RbLaS2 (R3m, no. 160), cell parameters taken from CsLaS2 by HSE06 hybrid DFT => calculated smallest direct gap 3.813 eV
MgCdZnO3 (P21/m, no. 11) by HSE06 hybrid DFT => calculated smallest direct gap 2.766 eV